HISS predicts that oxygen interstitial close to the amorphous HfO₂/amorphous Al₂O₃ interface (layer: amorphous HfO₂, distance from interface 1: 1.8 Å, bonded atoms: 2 Al + 1 O (charge +2), 4 Al (charge -2)) (remark: one site in one model; a metastable level in HSE06; not converged with the cell's size; its depth differs with its charge; the same calculation in HSE06 missed its lab check) has a transition level above valence band of amorphous HfO2 (-1/-2) of 1.55 eV.
TASK gives O vacancy near the amorphous HfO₂/amorphous SiO₂ interface (a-HfO₂ side of interface 1, d = 2.0 Å) (remark: one site in one model; the same calculation in HSE06 missed its lab check) a transition level above valence band of amorphous HfO2 (0/-1) of 4.11 eV.